Simulation summary

formula & symmetry & system & functional & remark & result \\
\hline
BiRuO$_{3}$ & R3c & - & DFT-PBE & - & average volume per atom 12.3 Å3/atom \\
B$_{6}$N$_{3}$AsP$_{2}$ & P31m & - & DFT-PBEsol & - & harmonic mean of the directional hole effective masses 0.395 m0 \\
Sn5ZnO6 & Pmm2 & sheet, 2 layers & PBE0@PBE & doubtful & conduction band minimum below the vacuum level 2.45 eV \\
CuAu-ordered AlGaN$_{2}$ & P$\bar{4}$m2 & C$_{N}$, sublattice concentration 1/16 & PET-OMat-S (machine-learned potential) & - & substitution energy E$_{sub}$ 3.79 eV \\